Computed values

With r²SCAN+rVV10, we obtain for Cs3Ti3Te11 (P21/c) a formation energy per atom of -0.87 eV per atom.